Simulation summary

compound  symmetry  method  shear modulus [GPa]  Young's modulus [GPa]
ScZr4B4C3  P-3m1  r2SCAN  192  445